Simulation summary

junction between In0.125Al0.6875Ga0.1875N and GaN grown on ZnO(10−10) by HSE06 + spin-orbit coupling (remark: this method failed a lab check: barrier for holes) => valence band offset Ev(In0.125Al0.6875Ga0.1875N) − Ev(GaN) -0.343 eV